| formula | system | functional | remark | result |
|---|---|---|---|---|
| lone tin adatom on suspended monolayer 1H-WS₂ with one W vacancy and its entire first S coordination shell of six atoms also vacant | where it lands | r²SCAN+rVV10 | this method missed its lab check | distance from the sheet's mid-plane 0.00 Å |
| free-standing monolayer 1H-MoS₂ with a 21.8°, S-S-bonded 5-7 tilt boundary and one adsorbed Cs atom | where it lands | r²SCAN+rVV10 | this method missed its lab check | distance from the sheet's mid-plane 4.26 Å |
| one B atom on free-standing monolayer h-BN with a four-atom hole (one B and its three neighbours) | where it lands | r²SCAN+rVV10 | bonds of the sheet break open | distance from the sheet's mid-plane 0.89 Å; Bader charge of B -0.28 e; magnetic moment in the PAW sphere of B 0.34 μB; shortest distance from the guest B to the sheet's B 1.60 Å; largest displacement of an atom of the sheet 0.61 Å; net spin moment 1 μB |
| one Si atom on free-standing pristine monolayer 1H-WSe2 | where it lands | r²SCAN+rVV10 | - | distance from the sheet's mid-plane 3.99 Å; Bader charge of Si 0.25 e; magnetic moment in the PAW sphere of Si 0.45 μB; shortest distance from the guest Si to the sheet's Se 2.36 Å; largest displacement of an atom of the sheet 0.04 Å; net spin moment 2 μB |